Computed values

compound, system, theory, remark, result
one Ir atom on free-standing graphene with a six-atom hole (one ring), where it lands, r²SCAN+rVV10, this method missed its lab check, out-of-plane distance from the center plane of the sheet 0.00 Å
isolated Fe atom on a suspended pristine 1H-WSe₂ monolayer, at the highest point of the minimum-energy path through the sheet, r²SCAN+rVV10, the saddle is unconfirmed, out-of-plane distance from the center plane of the sheet 2.93 Å; q_Bader(Fe) 0.47 e; Hirshfeld magnetic moment of Fe 3.34 μB; net magnetic moment (spin) 4 μB; shortest Fe-Se distance 2.24 Å; structural deformation energy of the sheet 0.29 eV
"one Zn atom on free-standing monolayer 1T-ZrS2 with two S vacancies, one in each face and as close as they can be", at the transition state for passing through, r²SCAN+rVV10, -, out-of-plane distance from the center plane of the sheet 0.23 Å; q_Bader(Zn) -0.11 e; shortest Zn-Zr distance 2.62 Å; structural deformation energy of the sheet 0.34 eV
"one Ru atom on free-standing monolayer 1H-MoS2 with a 21.8° tilt boundary of pentagons and heptagons, with S-S bonds", where it lands, r²SCAN+rVV10, this method missed its lab check, out-of-plane distance from the center plane of the sheet 1.32 Å